single-layer arsenene in contact with Ti3C2Cl2 | r2SCAN+rVV10 | unrelaxed work of separation: 0.212 J/m² | spacing: 3.547 Å | work function of the contact: 4.520 eV | change of vacuum level on adding the sheet: 0.100 eV